DFT results

Al-doped wurtzite Ga0.75Sc0.25N with Al on 33.3% of cation sites, stress-free, Ga20Al16Sc12N48 SQS supercell, one configuration by r2SCAN+rVV10 => mean Bader charge of Ga 1.64 e, mean Bader charge of Al 2.49 e, mean Bader charge of Sc 1.89 e, mean Bader charge of N -1.99 e
Lu-doped wurtzite GaN with Lu on 25% of cation sites, stress-free, Ga36Lu12N48 SQS supercell, one configuration by r2SCAN+rVV10 => mean Bader charge of Ga 1.64 e, mean Bader charge of Lu 1.95 e, mean Bader charge of N -1.72 e
wurtzite GaN alloyed with Ca and Hf at 8.33% and 8.33% of the cation sites, respectively, (0001) film, equibiaxial strain +2%, one SQS realization, cell contents Ga40Ca4Hf4N48 by r2SCAN+rVV10 => mean Bader charge of Ga 1.64 e, mean Bader charge of Ca 1.47 e, mean Bader charge of Hf 2.36 e, mean Bader charge of N -1.69 e
wurtzite GaN alloyed with Zn and Mo at 12.5% and 4.17% of the cation sites, respectively, stress-free, Ga40Zn6Mo2N48 SQS supercell, one configuration by r2SCAN+rVV10 => mean Bader charge of Ga 1.66 e, mean Bader charge of Zn 1.12 e, mean Bader charge of Mo 2.25 e, mean Bader charge of N -1.62 e